DFT results

When La7Ag2Te2 [Imm2] is calculated with r2SCAN meta-GGA, the states at Fermi level with spin-orbit coupling is 0.74 per eV per atom.